DFT results

compound & symmetry & system & theory & remark & result \\
\hline
a-InGaZnO (In:Ga:Zn = 1:1:2) & - & Zn atom (with a share of the trapped electrons; neighbours O at 1.97 and 2.09 Å; nearest metal Ga at 2.42 Å; 1.5 Å from the defect) at an O vacancy with one H 3.4 Å away (charge -1; as H on metal; the missing O was bonded to 1 Ga and 3 Zn; the metals nearest to the vacant site are Zn at 1.5 Å, Ga at 1.6 Å, Zn at 2.8 Å, Zn at 3.3 Å and Zn at 3.4 Å) & r2SCAN ΔSCF & not checked against measurements; a learned potential made the glass; metals trap two of the electrons, and in HSE06 such forms are almost never as stable as charge +1; without the cell's charged background, about 0.2 eV higher per unit of positive charge & core-level Zn 2p binding-energy shift (relative to its element's mean in the defect-free film) 0.64 eV \\
bare GaN(10$\bar{1}$0) & - & band of the antisymmetric Ga-N stretch of N bonded to three Ga and Mo (the 3rd highest in wavenumber of 3 such; one mode per cell) at the reacting site after the step MoO2Cl2 → MoO2Cl* + Cl*, 1.0 nm² cell & PBEsol & not checked against measurements; the product may have lower forms & infrared intensity (per cell, field normal to the surface) 11 km/mol \\
monoclinic HfO$_{2}$ & - & defect pair of C substituting for O and Lu substituting for Hf (C$_{O}$–Lu$_{Hf}$), charge +3, on the O site with 3 Hf at 2.04 to 2.14 Å & r2SCAN & - & Bader charge of O (one atom 4.2 Å from the defect's centre) -1.32 e; Bader charge of Hf (one atom 4.4 Å from the defect's centre) 2.60 e; Bader charge of Hf (one atom 4.8 Å from the defect's centre) 2.63 e; Bader charge of O (one atom 5.7 Å from the defect's centre) -1.35 e; Bader charge of O (one atom 6.2 Å from the defect's centre) -1.34 e \\
chlorinated α-Al$_{2}$O$_{3}$(0001) with 5.1 terminal Cl/nm² and 5.1 bridging OH/nm² & - & reaction O-H* + GaMe3 → O-GaMe2* + CH4 (first ligand exchange), 1.37 nm² cell & HSE06-D3(BJ)//r2SCAN+rVV10 & not checked against measurements & adsorption energy before reaction (negative if bound) -0.51 eV \\
F/a-SiO$_{2}$ at 4.1 F atoms nm⁻² & - & C atom (bonded to 3 H and C; one of 4 alike) of intact adsorbed Hf(NEtMe)4, coverage 0.69 per nm² & PBEsol ΔSCF on r2SCAN+rVV10 geometries & not checked against measurements; one small patch, and a learned potential made the glass; the surface is metastable, as it has a lower form & core-level C 1s binding-energy shift (relative to C bonded to 3 H and C in gaseous Hf(NEtMe)4) 0.45 eV \\
bare (10$\bar{1}$0) facet of hexagonal wurtzite ZnO & - & Cl atom (bonded to 2 Zn of the surface) of reacted MoO2Cl2 (split into ClMoO2 (on O and Zn) and Cl (on Zn)), coverage 0.75 per nm² & HSE06 ΔSCF on r2SCAN+rVV10 geometries & its lab check passed, but had no case like this; other products may be lower & core-level Cl 2p3/2 binding energy (from the vacuum level of the adsorbate-free surface, calibrated to one measured line) 203.61 eV \\
clean Cu(111) & - & surface Cu atom (bonded to 9 Cu, and to N of the adsorbate; 0.2 Å above the adsorbate-free surface's top heavy atom; one of 2 alike) beside intact adsorbed Sb(NMe2)3, coverage 1.14 per nm² & r2SCAN+rVV10 & - & shortest bond length Cu-Cu 2.49 Å; longest bond length Cu-Cu 2.65 Å; bond length Cu-N (to the adsorbate) 2.02 Å \\
glassy La$_{2}$Hf$_{2}$O$_{7}$ & - & reaction Hf-O + HF → Hf-F + H-O of one molecule with one Hf-O bond, at one 2.3 Å bond picked as typical, with the attacked Hf bonded to 7 O, and the leaving O to 3 Hf and 2 La at angles of 80°, 93°, 99° and 159° to the bond, in the product & r2SCAN+rVV10 & a learned potential made the glass; other bonds change too; the molecule falls apart with no barrier; the attacked bond doesn't fully break & distance from the attacked Hf to the leaving O 2.29 Å; distance from the attacked Hf to the molecule's F 2.35 Å; distance from the molecule's F to the transferred H 1.72 Å; distance from the leaving O to the transferred H 0.98 Å \\
AlRu & Pm$\bar{3}$m, #221 & N_i–N_i defect pair, CsCl type structure, 108-site supercell, 3.02 Å apart, sharing 2 host neighbours, each N beside 2 Al and 4 Ru & r2SCAN & not checked against measurements & binding energy (positive if they attract) -0.195 eV \\
the reaction Si3H8* → SiH3SiHSiH3* + H* on Si-terminated PtSi(011) (axes b < a < c) precovered with 4.4 PF3 per nm² & - & 1.58 nm² cell & harmonic transition-state theory on r2SCAN+rVV10//rev-vdW-DF2 & the same calculation in rev-vdW-DF2 missed its lab check on clean surfaces' barriers; the layer has a lower arrangement that the search missed; the search may have missed a lower arrangement of the layer; may be too fast, as any rise to the separated fragments isn't counted & log10 of the forward rate constant in s⁻¹ (200 °C) 10.5; log10 of the forward rate constant in s⁻¹ (300 °C) 10.6; log10 of the forward rate constant in s⁻¹ (400 °C) 10.6; log10 of the reaction probability per collision from the gas (300 °C, if the layer doesn't block it) -2.1 \\
a shorted capacitor of polar (Pca21) Hf0.5Zr0.5O2 (001) between RhAl(110) electrodes & - & 8 cation planes thick, ordered alloy, CsCl-type RhAl strained to fit the film, abrupt single-domain model, polarization counted from cubic fluorite & LDA on r2SCAN+rVV10 geometries & the same calculation in HSE06 missed its lab check & electron barrier (interface that the polarization points toward) 1.86 eV \\
Ti$_{2}$CN & I4$_{1}$/amd, #141 & Cl in an interstitial position (Cl$_{i}$), another low site, Cl takes a site of N and pushes that atom out, Cl next to 6 Ti and 7 C and 4 N, one N atom moved from its own site to a site of C, host C displaced off the lattice sites, 0.03 Å from the nearest ideal N site & r2SCAN & not checked against measurements; the lowest interstitial has a host atom off its site, which may take a high barrier to reach; the small cell strains the interstitial, raising its energy & relative energy (above r2SCAN's most stable site, which has Cl next to 6 Ti and 8 N and 1 C, host C displaced off the lattice sites; without zero-point energy) 0.10 eV \\
Pd$_{2}$Si & P$\bar{6}$2m, #189 & Fe2P-type structure, in tension along [0001], other stresses relaxed & r2SCAN & past the first instability in r2SCAN & volume change (at 27.5% tensile strain) 11.0 %; volume change (at 30% tensile strain) 12.4 %; volume change (at 32.5% tensile strain) 13.7 %; volume change (at 35% tensile strain) 15.2 %; volume change (at 37.5% tensile strain) 16.8 %; volume change (at 40% tensile strain) 18.3 % \\
bare W(110) & - & band of the antisymmetric C-H stretch of CH3 bonded to C (the lower in wavenumber of 2 such; 2 modes per cell) at the reacting site after the step Ru(dmbd)(CO)3 → Ru(dmbd)(CO)2* + CO* (dmbd = 2,3-dimethylbutadiene), 1.1 nm² cell & PBEsol & not checked against measurements; the product may have lower forms & infrared intensity (per cell, field normal to the surface) 8.0 km/mol \\
zinc-blende ZnS(110), with one H2S for each top Zn, a third of them split into SH and H & - & N atom (in NH4, which has no bond to the surface; bonded to 4 H; donating 3 H bonds to S) of reacted NH3 (turned into NH4 (with H from the slab, with no bond to the surface)), coverage 0.82 per nm² & r2SCAN on r2SCAN+rVV10 geometries & the surface is metastable, as it has a lower form; other products may be lower & Bader charge of N (ground state) -1.27 e; Bader charge of N (with the core hole, counting its charge) -1.32 e; adsorbate's gain of Bader electrons with the core hole (which overstates the charge transfer) 0.35 \\
a bilayer of SnSSe (S-Sn-Se from the bottom) on ZrS2 sliding from AbC AcB to AbC BaC stacking & - & sites lettered from the bottom, anions in capitals, strained to a common lattice & LDA & not checked against measurements & peak interlayer shear stress (out of AbC AcB stacking) 434 MPa \\